Simulation summary

NNiSiY(100) surface (P4/nmm), thickness t = 3.6 Å; r2SCAN+rVV10; density of states within about 0.2 eV of the Fermi energy: 0.270 states/eV per atom
hafnium(IV) sulfide(001) surface (Fd-3m), thickness t = 5.1 Å; PBEsol; ionization potential: 5.96 eV
Pb5SSe2Te2 (C2/m), (010) surface, 4.4 Å film; HSE06; calculated Eg^dir: 1.927 eV
Ge3Sn2Te5 (Cm), Cu_i×, 40 atoms per supercell, pure elements as reference; r2SCAN; formation energy: 1.34 eV
NbO8Ti3 (C2/m), V_O× (site 2 of 3), periodic cell with 36 atoms; PBEsol (remark: doubtful: the average over energy may be far from the value at the Fermi level itself, and can even change the other way); density of states within about 0.4 eV of the Fermi energy: 0.510 states/eV per atom
Br3LiPb (P2_1/m), Ga_Pb, 1 of 6 replaced; DD-r2SCANH (remark: doubtful); calculated widest band gap in the vicinity of the Fermi level: 2.349 eV
rock-salt chromium(III) nitride, As_Cr, 1 of 16 replaced; PBEsol (remark: not the ground state); ΔE_sub: 3.01 eV
IrPt3 (P4/nmm); optB88-vdW (remark: doubtful: it includes the strain energy of another functional's geometry); E_f: 0.04 eV/atom